RPBE on rescaled rev-vdW-DF2 geometries run on interstitial F in the subsurface of Si-terminated PtSi(011), axes b < a < c, 1.3 F atoms/nm², most stable site up to 2.37 Å deep (remark: the same calculation in rev-vdW-DF2 missed its lab check on pure metals) finished: ΔE_abs(F) vs. HF(g) − ½ H2(g) (< 0 exothermic) = 1.69 eV, ΔE relative to on-surface F = 3.34 eV
r2SCAN+rVV10 on rescaled rev-vdW-DF2 geometries run on subsurface interstitial Cl under the W(110) surface, 1.8 Cl atoms/nm², most stable site 2.15 to 4.3 Å deep (remark: the same calculation in rev-vdW-DF2 missed its lab check on pure metals; metastable, as a structure with a displaced host atom lies over 1 eV lower) finished: ΔE_abs(Cl) vs. HCl(g) − ½ H2(g) (< 0 exothermic) = 8.80 eV
r2SCAN+rVV10 on rescaled rev-vdW-DF2 geometries run on C at a subsurface interstitial site of Si-terminated MnP-structured RhSi(011), axes b < a < c, 1.3 C atoms/nm², most stable site up to 2.15 Å deep (remark: the same calculation in rev-vdW-DF2 missed its lab check on pure metals) finished: C incorporation energy referenced to gaseous CH4 minus 2 H2 (negative means exothermic) = 4.18 eV, ΔE relative to on-surface C = 1.20 eV
RPBE on rescaled rev-vdW-DF2 geometries run on interstitial C in the subsurface of Si-terminated ZrSi2(021), with c < a < b, 1.6 carbon atoms per square nanometre, lowest-energy site up to 2.58 Å beneath the surface (remark: the same calculation in rev-vdW-DF2 missed its lab check on pure metals; a host atom moved far off its site) finished: C incorporation energy referenced to gaseous CH4 minus 2 H2 (negative means exothermic) = 2.49 eV, ΔE relative to on-surface C = 0.69 eV
rev-vdW-DF2 run on interstitial B in the subsurface of Sc-terminated ScSi(010), with c < a < b, 1.7 boron atoms per square nanometre, lowest-energy site up to 2.15 Å beneath the surface (remark: this method missed its lab check on pure metals; run without spin, though it may be magnetic; metastable, as a structure with a displaced host atom lies over 1 eV lower) finished: ΔE_abs for BH3(g) → B(abs) + 3/2 H2(g) (negative if exothermic) = 0.60 eV, ΔE relative to on-surface B = -0.01 eV
r2SCAN+rVV10 on rescaled rev-vdW-DF2 geometries run on subsurface N_i below the stepped Ru(10-15) surface, 1.0 N/nm², most stable site at depth ≤ 2.15 Å (remark: the same calculation in rev-vdW-DF2 missed its lab check on pure metals) finished: ΔE_abs for NH3(g) → N(abs) + 3/2 H2(g) (negative if exothermic) = 1.27 eV, ΔE relative to on-surface N = 1.76 eV
rev-vdW-DF2 run on interstitial O in the subsurface of Al-terminated Al3Ta(110), O: 1.4 at./nm², strongest-binding site 2.15–5 Å deep (remark: this method missed its lab check on pure metals) finished: oxygen absorption energy from H2O gas with release of H2 gas (positive = endothermic) = 0.48 eV, ΔE relative to on-surface O = 2.11 eV
r2SCAN+rVV10 on rescaled rev-vdW-DF2 geometries run on subsurface B interstitial in Si/Ti-terminated C54-TiSi2(131), cell axes ordered a < b < c, 1.4 B/nm², most stable subsurface site (2.15–4.3 Å) (remark: the same calculation in rev-vdW-DF2 missed its lab check on pure metals) finished: ΔE_abs for BH3(g) → B(abs) + 3/2 H2(g) (negative if exothermic) = -0.50 eV, ΔE relative to on-surface B = 0.31 eV
r2SCAN+rVV10 on rescaled rev-vdW-DF2 geometries run on Ni-terminated δ-Ni2Si(100) with subsurface interstitial F, axes b < a < c, 1.9 F atoms/nm², most stable site up to 2.15 Å deep (remark: the same calculation in rev-vdW-DF2 missed its lab check on pure metals; the clean slab may be magnetic) finished: ΔE_abs(F) vs. HF(g) − ½ H2(g) (< 0 exothermic) = 2.57 eV
BEEF-vdW on rescaled rev-vdW-DF2 geometries run on interstitial chlorine impurity just beneath the (0001) face of titanium, 1.9 Cl/nm², most stable site at depth ≤ 2.15 Å (remark: the same calculation in rev-vdW-DF2 missed its lab check on pure metals; magnetic, but relaxed without spin) finished: ΔE_abs(Cl) vs. HCl(g) − ½ H2(g) (< 0 exothermic) = 0.67 eV, ΔE relative to on-surface Cl = 3.39 eV
RPBE on rescaled rev-vdW-DF2 geometries run on subsurface interstitial S under the Si-terminated IrSi(011) surface, axes b < a < c, 1.3 S atoms/nm², most stable site 2.15 to 4.3 Å deep (remark: the same calculation in rev-vdW-DF2 missed its lab check on pure metals; a whole plane shifted sideways, so it may depend on the slab's size) finished: sulfur absorption energy from H2S gas with release of H2 gas (positive = endothermic) = 2.95 eV, ΔE relative to on-surface S = 3.68 eV
BEEF-vdW on rescaled rev-vdW-DF2 geometries run on interstitial boron just below the silicon-terminated (112) surface of tetragonal WSi2, 1.2 B/nm², most stable site at depth ≤ 2.15 Å (remark: the same calculation in rev-vdW-DF2 missed its lab check on pure metals) finished: ΔE_abs for BH3(g) → B(abs) + 3/2 H2(g) (negative if exothermic) = -0.32 eV